Computed values

With r2SCAN, we obtain for Ba2MgTe3 in Pnma a density of 4.95 g/cm³ and a cohesive energy of 3.85 eV/atom.
Calculations on tetragonal AsF$_{5}$ (arsenic pentafluoride) in I4/m with r2SCAN+rVV10 yield a density of 3.87 g/cm³, an energy above competing phases of 25 meV/atom and a cohesive energy of 3.47 eV/atom.
Calculations on monoclinic Au$_{2}$O$_{3}$Se$_{3}$S in P2$_{1}$ with r2SCAN+rVV10 yield a density of 6.58 g/cm³, an energy above competing phases of 48 meV/atom and a cohesive energy of 3.55 eV/atom.
With r2SCAN+rVV10, we obtain for LaBiRuO5 in P-1 a density of 8.09 g/cm³, an energy above competing phases of 15 meV/atom and a cohesive energy of 5.54 eV/atom.
With r2SCAN+rVV10, we obtain for hexagonal NbTi$_{3}$As$_{5}$ in P$\bar{6}$2m a density of 6.45 g/cm³, an energy above competing phases of 267 meV/atom, a cohesive energy of 4.76 eV/atom and a states at Fermi level of 0.45 per eV per atom.
With r2SCAN+rVV10, we obtain for triclinic PON (phosphorus oxynitride) in P$\bar{1}$ (NSP calculation) a density of 2.72 g/cm³ and a cohesive energy of 5.00 eV/atom.
Calculations on Z-phase NbCrN with r2SCAN yield a density of 7.78 g/cm³, an energy above competing phases of 70 meV/atom, a cohesive energy of 5.73 eV/atom and a states at Fermi level of 0.41 per eV per atom.
Calculations on monoclinic CuSi$_{2}$O$_{5}$ in C2/m with r2SCAN+U+rVV10 yield a density of 2.91 g/cm³ and an energy above competing phases of 66 meV/atom.
Calculations on tetragonal KCN (potassium cyanide) in P4/mmm with r2SCAN yield a density of 1.43 g/cm³, an energy above competing phases of 205 meV/atom and a cohesive energy of 4.71 eV/atom. Experimentally, KCN (Fm-3m) has a density of 1.553 g/cm³.
With r2SCAN, we obtain for monoclinic CoSr$_{4}$N$_{3}$ in C2/m a density of 4.32 g/cm³, an energy above competing phases of 78 meV/atom, a cohesive energy of 3.89 eV/atom and a states at Fermi level of 0.19 per eV per atom.
With r2SCAN+rVV10, we obtain for Ag2CdSiS4 in Pmn21 a density of 4.60 g/cm³, an energy above competing phases of -7 meV/atom and a cohesive energy of 3.66 eV/atom.
With r2SCAN, we obtain for ThRu3B2 in P6/mmm a density of 11.41 g/cm³, an energy above competing phases of 18 meV/atom, a cohesive energy of 6.75 eV/atom and a states at Fermi level of 0.64 per eV per atom.
With r2SCAN+rVV10, we obtain for NiGaTe2 in P-3m1 a density of 6.11 g/cm³, an energy above competing phases of 70 meV/atom, a cohesive energy of 3.50 eV/atom and a states at Fermi level of 0.34 per eV per atom.
With r2SCAN, we obtain for tetragonal Ti$_{8}$Sr$_{8}$C$_{9}$ in P4/nmm a density of 3.15 g/cm³, a cohesive energy of 5.25 eV/atom and a states at Fermi level of 0.358 per eV per atom.
Calculations on orthorhombic RhFeLa$_{2}$Te$_{6}$ in Pmn2$_{1}$ with r2SCAN+rVV10 yield a density of 7.36 g/cm³, an energy above competing phases of 89 meV/atom, a cohesive energy of 4.46 eV/atom and a states at Fermi level of 0.32 per eV per atom.
With r2SCAN+rVV10, we obtain for triclinic AgAuO$_{2}$H$_{2}$ in P$\bar{1}$ a density of 8.13 g/cm³ and a cohesive energy of 3.42 eV/atom.
Calculations on monoclinic W$_{2}$TaN$_{5}$ in Pc with r2SCAN yield a density of 10.61 g/cm³, an energy above competing phases of 109 meV/atom, a cohesive energy of 6.65 eV/atom and a states at Fermi level of 0.12 per eV per atom.
Calculations on triclinic NiCO$_{3}$·5H$_{2}$O in P$\bar{1}$ with r2SCAN+rVV10 yield a density of 2.37 g/cm³, an energy above competing phases of 24 meV/atom and a cohesive energy of 4.08 eV/atom.
With r2SCAN+rVV10, we obtain for monoclinic Mg$_{2}$La$_{2}$Te$_{5}$ in Pm a density of 5.22 g/cm³, an energy above competing phases of 37 meV/atom and a cohesive energy of 4.20 eV/atom.
Calculations on trigonal Pd$_{12}$La$_{2}$Si$_{7}$ in P$\bar{3}$ with r2SCAN yield a density of 8.57 g/cm³, an energy above competing phases of 0 meV/atom, a cohesive energy of 5.08 eV/atom and a states at Fermi level of 0.33 per eV per atom.
Calculations on hexagonal CrLaC$_{2}$ in P6$_{3}$/mmc with r2SCAN yield a density of 6.63 g/cm³, an energy above competing phases of 183 meV/atom, a cohesive energy of 5.74 eV/atom and a states at Fermi level of 0.46 per eV per atom.
Calculations on orthorhombic Ga$_{2}$ScN$_{3}$ in Imm2 with r2SCAN yield a density of 5.39 g/cm³, an energy above competing phases of 130 meV/atom and a cohesive energy of 5.04 eV/atom.
With r2SCAN, we obtain for orthorhombic Pd$_{6}$Si in Cmcm a density of 10.71 g/cm³, an energy above competing phases of 44 meV/atom, a cohesive energy of 4.49 eV/atom and a states at Fermi level of 0.45 per eV per atom.
With r2SCAN, we obtain for MnRhGa2 in P4/mmm a density of 8.97 g/cm³, an energy above competing phases of 66 meV/atom, a cohesive energy of 4.01 eV/atom and a states at Fermi level of 0.37 per eV per atom.
With r2SCAN+rVV10, we obtain for monoclinic In$_{5}$ScS$_{4}$ in P2/m (NSP calculation) a density of 5.00 g/cm³, a cohesive energy of 3.85 eV/atom and a states at Fermi level of 0.112 per eV per atom.
With r2SCAN+rVV10, we obtain for orthorhombic WMg$_{3}$P$_{4}$ in Pca2$_{1}$ a density of 4.17 g/cm³, an energy above competing phases of 84 meV/atom and a cohesive energy of 4.09 eV/atom.
Calculations on orthorhombic TiMnTe$_{2}$ in Pnma with r2SCAN+rVV10 yield a density of 6.27 g/cm³, an energy above competing phases of 33 meV/atom, a cohesive energy of 4.01 eV/atom and a states at Fermi level of 0.05 per eV per atom.
With r2SCAN, we obtain for Ca4As2Te in I-42d a density of 3.85 g/cm³, an energy above competing phases of -5 meV/atom and a cohesive energy of 3.87 eV/atom.
With r2SCAN+rVV10, we obtain for triclinic Cu$_{3}$SF in P1 a density of 6.00 g/cm³, an energy above competing phases of 63 meV/atom, a cohesive energy of 3.90 eV/atom and a states at Fermi level of 0.12 per eV per atom.
With r2SCAN+rVV10, we obtain for monoclinic Ru$_{2}$CuOI$_{6}$ in P2/c a density of 5.92 g/cm³, an energy above competing phases of 61 meV/atom, a cohesive energy of 3.17 eV/atom and a states at Fermi level of 0.30 per eV per atom.
Calculations on orthorhombic InCr$_{2}$As$_{3}$ in Pmn2$_{1}$ with r2SCAN+rVV10 yield a density of 6.10 g/cm³, an energy above competing phases of 126 meV/atom, a cohesive energy of 3.49 eV/atom and a states at Fermi level of 0.23 per eV per atom.
Calculations on rhombohedral Cu$_{3}$RuSi$_{3}$ in R3 with r2SCAN yield a density of 6.70 g/cm³, an energy above competing phases of 183 meV/atom, a cohesive energy of 4.67 eV/atom and a states at Fermi level of 0.32 per eV per atom.